DFT results

Task: estimate the HSE result for the V_O-Hf_La complex in hexagonal lanthana [P-3m1] (charge 0, spin 1/2, on the O site with 4 La at a mean 2.39 Å, about Cs symmetry, nucleus: La with 6 O at 2.37 to 2.79 Å, with the most spin, mean of 2 alike) (remark: hardly checked against measurements for such a metal; this charge is never the stable one; the orbital term is left out, and may be large; the isotropic part lacks core polarization).
Answer: isotropic hyperfine constant a_iso of ¹³⁹La 23.8 MHz and b(¹³⁹La) (A∥ = a_iso + 2b) -6.02 MHz